Calculated properties

According to hybrid DFT (HSE06), a C atom (bonded to 3 Si at 1.83 to 1.84 Å; 2.1 Å from the defect's centre; 3.2 Å into the 4H-SiC from the interface at the C face (000-1) of 4H-SiC) at a Si vacancy (charge -2; spin moment 2 μB; 3.8 Å into the 4H-SiC from the interface at the C face (000-1) of 4H-SiC) in a stack of SiO2/4H-SiC stack with (0001) and (000-1) interfaces (remark: one small model of the interface) has an intrinsic-atomic-orbital (IAO) charge of C (ground state) of -0.86 e.